Within PBEsol, model 144895 of the Si(001) surface with 1 missing Si and an extra 1 Hf, 1 N and 1 H is found to have an energy relative to the starting structure of -0.31 eV.